Simulation summary

PET-MAD-S 1.6 (machine-learned potential) run on ZnHg2SSe2 in Cmc21, #36 finished: heat of formation = -0.47 eV/atom
PBEsol run on TaVP2O10 in P4mm, #99, under an applied pressure of 2 GPa finished: strong-absorption edge at α = 10 × 10⁴ cm⁻¹ = 2.184 eV, optical reflectance for 589 nm light = 21.36 %, real refractive index (589 nm) = 2.641, extinction coefficient k at 589 nm = 0.421, real refractive index (193 nm) = 1.512, extinction coefficient k at 193 nm = 1.108
optB88-vdW run on Ga5AlP4Sb2 in P3m1, #156 finished: heat of formation = -0.30 eV/atom
LDA run on vanadium tribromide (VBr3) in C2/m, #12 finished: theoretical E_gap = 0.00 eV